DFT results

formula; case; theory; maximum Cl-Sn-N angle [°]
gaseous SnCl3(NHMe); name: trichloro(methylamido)tin; ωB97X-D3(BJ); 114
gaseous SnCl4(NMe3); name: tetrachloro(trimethylamine)tin; ωB97X-D3(BJ); 180
gaseous SnCl3(NCO)⁻; doublet, anion of: trichloro(isocyanato)tin; ωB97X-D3(BJ); 99